Computed values

At the HSE06 hybrid DFT level, Mg4FeO5 (P-1) shows a calculated least direct gap of 3.58 eV.